{"compound": "a-Al2O3 with a CrSi3 overlayer", "method": "r2SCAN with HSE06 band edges", "remark": "a learned potential made the glass; doubtful", "hole barrier [eV]": 4.141}
{"compound": "cubic YIr2 (100) grown on cubic Si (100)", "method": "r2SCAN+rVV10", "remark": "this method failed a lab check: work of separation", "work of separation [J/m²]": 4.53}
{"compound": "a-ZrO2 with a largely disordered Lu3Pd overlayer, interfacial oxygen 2 nm⁻²", "method": "r2SCAN with HSE06 band edges", "remark": "a learned potential made the glass; doubtful", "hole barrier [eV]": 4.342}
{"compound": "anti-ThCr2Si2-type La2BiO2 (101) grown on tetragonal MoO2 (100)", "method": "r2SCAN+rVV10", "shortest distance across [Å]": 2.02, "contact potential [eV]": -4.39}
{"compound": "orthorhombic Ca2Si (001) grown on tetragonal SrWO4 (112)", "method": "r2SCAN+rVV10", "work of separation [J/m²]": 1.13, "shortest distance across [Å]": 2.25, "interface dipole [eV]": -0.10}
{"compound": "orthorhombic SiSe2 (110) grown on thortveitite-type In2Si2O7 (110)", "method": "r2SCAN+rVV10", "work of separation [J/m²]": 0.26, "shortest distance across [Å]": 2.87, "interface dipole [eV]": -0.87}
{"compound": "1L-SnS2/1L-MoO3", "method": "r2SCAN+rVV10 with HSE06 band edges", "electron barrier from the lower sheet into the upper [eV]": 1.473}
{"compound": "K/H-terminated diamond (110) metal-semiconductor junction", "method": "r²SCAN", "interface energy [J/m²]": -0.72}
{"compound": "P in place of Si at the interface of ScSi(010) on Si(001)", "system": "1.69×10¹⁴ per cm²", "method": "HSE", "remark": "a lone dopant may differ; an idealized interface; the same calculation in r2SCAN failed its lab check", "partition energy (inside ScSi less inside Si) [eV]": -1.25}
{"compound": "zinc-blende ZnTe (110) grown on monoclinic Al2O3 (100)", "method": "r2SCAN+rVV10", "work of separation [J/m²]": 0.21, "shortest distance across [Å]": 3.27, "interface dipole [eV]": -0.10}
{"compound": "interface of β-Ga1.25Al0.75O3 with β-Ga1.75Al0.25O3, coherently strained to (001)-oriented β-Ga1.75Al0.25O3", "method": "a dielectric-dependent hybrid with spin–orbit coupling", "remark": "this method failed a lab check: barrier for holes", "hole barrier from the first layer into the second [eV]": -0.061}
{"compound": "a-SiTiO4/WS2 monolayer gate stack", "method": "r2SCAN with hybrid band edges", "remark": "a learned potential made the glass; this method failed its lab check", "electron barrier [eV]": 0.692, "hole barrier [eV]": 3.798}
{"compound": "Fddd RuAl2(111) on F-43m YPtSb(110)", "method": "r2SCAN+rVV10 with HSE06 band edges", "valence offset (film less substrate) [eV]": 0.10, "conduction offset (film less substrate) [eV]": 0.06}
{"compound": "interface of In0.1875Al0.125Ga0.6875N with Ga0.8125Al0.1875N, coherently strained to (0001)-oriented ZnO", "method": "HSE06 with spin–orbit coupling", "remark": "this method failed a lab check: barrier for holes", "hole barrier from the first layer into the second [eV]": 0.131}
{"compound": "trigonal CaMg2Sb2 (0001) on top of tetragonal CaO2 (001)", "method": "r2SCAN+rVV10 with HSE06 band edges", "valence offset (film less substrate) [eV]": 2.66, "conduction offset (film less substrate) [eV]": -1.28}
{"compound": "RhGe on β-Ga2O3(100)", "method": "r2SCAN with HSE06 band edges", "remark": "this method failed its lab check", "electron barrier [eV]": 0.50, "hole barrier [eV]": 3.69}
{"compound": "interstitial lithium at the interface of Si0.5Ge0.5 grown on (001)-oriented germanium", "system": "0.78×10¹⁴ per cm²", "method": "r²SCAN", "remark": "the alloy is an ordered stand-in", "segregation energy (from the interior of Ge) [eV]": -0.03, "segregation energy (from the interior of Si0.5Ge0.5) [eV]": 0.10}
{"compound": "bilayer LiAuI4", "method": "r2SCAN+rVV10", "work of separation [J/m²]": 0.256, "shear stiffness [GPa/nm]": 17.0, "gap between the layers' outermost nuclei [Å]": 2.863}
{"compound": "fcc Cu (110) grown on orthorhombic SrGd2O4 (001)", "method": "r2SCAN+rVV10", "remark": "this method failed a lab check: work of separation", "work of separation [J/m²]": 1.31}
{"compound": "amorphous SiO2/largely crystalline HfO2 with a mixed oxide layer of 75% Ge and 25% Sr", "method": "r²SCAN", "remark": "a learned potential made the glass", "threshold shift [V]": -0.500, "added thickness [Å]": 2.636, "energy per cation from its crystalline oxide [eV]": -0.176}
{"compound": "a-Al2O3 with an Al3Re overlayer", "method": "r²SCAN", "remark": "a learned potential made the glass; this method failed a lab check: effective work function on HfO₂", "effective work function [eV]": 3.576}
{"compound": "a-ZrO2 with a Ni3Sn overlayer", "method": "r²SCAN", "remark": "a learned potential made the glass", "work function of the parted electrode [eV]": 4.329, "unrelaxed work of separation [J/m²]": 0.805}
{"compound": "interface of Zn0.875Hg0.125Se with MgSe0.1875S0.8125, coherently strained to (001)-oriented MgS", "method": "HSE06 with spin–orbit coupling", "electron barrier from the first layer into the second [eV]": 0.829, "hole barrier from the first layer into the second [eV]": 1.427, "calculated first layer's gap [eV]": 1.847, "calculated second layer's gap [eV]": 4.103}
{"compound": "α-BaCu2S2 (001) grown on orthorhombic BaZnOS (010)", "method": "r2SCAN+rVV10", "work of separation [J/m²]": 0.68, "shortest distance across [Å]": 2.28, "interface dipole [eV]": 0.68}